{"compound": "Ir", "space_group": "Fm-3m", "system": "cleavage through a sheet of Ti on Ir sites in the (111) plane, 3.91 Ti per nm² or 1 per 4 primitive cells of the plane, neutral cell, cut between atomic planes 2.22 Å apart, with Ti in the crystal before cleaving", "method": "DFT (r2SCAN)", "Bader charge on Ti [e]": 1.62, "closest Ti-Ir contact [angstrom]": 2.715, "out-of-plane expansion at the sheet [angstrom]": 0.04}
{"compound": "amorphous In-Ga-Zn-O (In:Ga:Zn = 2:3:1)", "system": "O atom (of a hydroxyl; neighbours Ga at 1.89 Å (which has 4 O), Ga at 2.11 Å (5 O); H at 0.971 Å; 0.97 Å from the defect) at interstitial H (charge +1; as a hydroxyl; nearest metals Ga at 2.4 Å, Ga at 2.5 Å, Ga at 3.2 Å, Ga at 3.2 Å and In at 3.5 Å)", "method": "DFT (r2SCAN)", "remark": "not checked against measurements; a learned potential made the glass; includes a lasting rearrangement of the glass; without the cell's charged background, about 0.2 eV higher per unit of positive charge; with the core hole its sign may differ", "O 1s binding energy shift without final-state effects, relative to the O average in the defect-free film [eV]": 1.02, "change in the atom's initial-state O 1s binding energy on introducing the defect [eV]": 1.03}
{"compound": "β-Si₃N₄(0001) terminated with 6.0 OH and 6.0 NH per nm², at an adsorbed HF coverage of 0.7 per nm²", "system": "simulation cell with a 1.50 nm² cross-section parallel to the surface", "method": "r2SCAN+rVV10", "remark": "the starting surface has a lower form", "mean QTAIM (Bader) atomic charge of added F bonded to 1 Si [e]": -0.88, "mean F-Si bond distance for added F coordinated to 1 Si [angstrom]": 1.595}
{"compound": "Co1 Si1", "space_group": "No. 198", "system": "unsupported 0.76-nm-thick nanosheet with (111) faces, made, 12-layer film with dissimilar terminations: Co on top, cut 0.71 Å above the Si layer below it, 3 O/nm² ordered on the top surface, at 300 K with current in the [1-21] direction", "method": "PBEsol on rescaled r2SCAN geometries", "remark": "not checked against measurements; functionals differ widely on its moments; another spin state competes", "ballistic conductance per unit width [G₀/nm]": 2.60, "conductance per unit cross-section in the ballistic limit [×10¹⁵ S/m²]": 0.265, "Sharvin conductance per unit area relative to the bulk value": 3.45, "σ/σ_bulk in the constant relaxation time approximation with τ = τ_bulk": 2.12, "G↑/(G↑ + G↓) in the ballistic limit (↑ = majority spin) [%]": 45, "ballistic conductance normalised by that of the bare film for the same transport direction": 0.931}
{"compound": "polar o-HfO₂ with 6.25% of the cations replaced by La and 1.56% of the O sites left vacant as compensation", "system": "0% biaxial strain relative to the polar phase's (111) plane, lowest-energy orientation for this phase, one Hf₃₀La₂O₆₃ SQS cell", "method": "r2SCAN+rVV10", "mean La charge state from Bader partitioning, positive for electron loss [e]": 2.14, "mean Hf charge state from Bader partitioning, positive for electron loss [e]": 2.73, "mean O charge state from Bader partitioning, positive for electron loss [e]": -1.37}
{"compound": "reaction H2* → 2 H* on Al/Co-terminated CoAl(110) precovered with 14.3 Al per nm²", "system": "0.91 nm² of surface per periodic cell", "method": "RPBE//rev-vdW-DF2", "remark": "the clean surface's value is doubtful; it binds differently on the clean surface", "ΔETS relative to the clean surface (gas-phase reference for both) [eV]": 0.55}
{"compound": "amorphous In-Ga-Zn-O (In:Ga:Zn = 5:1:6)", "system": "O atom (bonded to 1 In and 2 Zn; to 2 In and 2 Zn without the defect; 3.43 Å from the defect) at an O vacancy with one H 2.6 Å away (charge -1; as H on metal; the missing O was bonded to 2 In and 2 Zn; the metals nearest to the vacant site are In at 1.6 Å, In at 1.9 Å, Zn at 2.6 Å, Zn at 2.7 Å and Zn at 2.9 Å)", "method": "LAK on r2SCAN geometries", "remark": "such values missed their lab check; a learned potential made the glass; it may ionize in a larger cell; metals trap two of the electrons, and in HSE06 such forms are almost never as stable as charge +1", "¹⁷O C_Q [MHz]": 3.89}
{"compound": "4H-SiC", "space_group": "P63mc", "system": "Be on Si's site next to interstitial H, 4H polytype, charge -1, on the Si site with 4 C at 1.89 to 1.90 Å, atom: C with 1 H at 1.08 Å and 3 Si at 1.86 Å, 1.1 Å from the defect", "method": "r2SCAN ΔSCF", "remark": "such values missed their lab check; it made C-H's shift too negative", "ΔEB(C 1s) relative to the same site in the perfect lattice [eV]": -0.23, "C 1s core-level binding energy shift relative to the average over C sites in the perfect crystal [eV]": -0.25}
{"compound": "Al", "space_group": "No. 225", "system": "vacancy-assisted Cd migration, occupying the Al lattice site, associated with a missing Al atom", "method": "optB86b-vdW on r2SCAN geometries", "remark": "the same calculation in r2SCAN missed its lab check on differences between solutes", "activation energy of diffusion with equilibrium vacancies [eV]": 0.99, "extrinsic diffusion activation energy (fixed vacancy concentration) [eV]": 0.46}
{"compound": "F⁻-assisted aqueous-phase H₂O₂ oxidation of Si-H in SiH₃-H", "system": "nonconcerted oxidation, 3 additional explicit H₂O, 1 M preformed etchant complex", "method": "r2SCAN-D4/SMD//B3LYP-D4", "remark": "this method missed its lab check", "activation free energy at 25 °C (largest rise from the reactants or any earlier minimum) [kJ/mol]": 77.2, "log10 k (Eyring, per bond, k in s⁻¹, 25 °C, 1 M preassociated etchant)": -0.7}
{"compound": "TaN(001)/a-SiO₂/TaN(001) (+4.0 O/nm²)", "system": "O atom (bonded to 1 Si at 1.64 Å and 1 Ta at 1.91 Å with an angle of 134°; 2.5 Å from the defect's centre; 2.0 Å into the amorphous SiO2 from the electrode's outer plane) at an O vacancy (3.9 Å into the amorphous SiO2 from the electrode's outer plane) in a stack", "method": "PBEsol ΔSCF on r2SCAN geometries", "remark": "atoms' shifts narrowly missed their lab check; one small model of the interface", "O 1s CLS vs. the same atom with the defect absent [eV]": 0.13, "O 1s ΔBE, initial-state part (with defect minus without, same atom) [eV]": 0.26, "final-state term of ΔEB(O 1s) relative to the same atom in the defect-free model [eV]": -0.13}
{"compound": "HBr-modified Si(100) (5.1 HBr nm⁻² added to the bare p(2×2) buckled-dimer surface)", "system": "recoil ejection of SiH2 from the surface, one run with SiH₂ recoiling as a unit at an initial 6.18 eV along the outward normal, bound to the surface by 2 Si–Si bonds, its Si starting 2.05 Å below the uppermost atom, 1.18 nm² supercell at 0 K", "method": "r2SCAN molecular dynamics", "attractive force drawing SiH₂ back to the surface after 139.02 fs [eV/Å]": 0.16}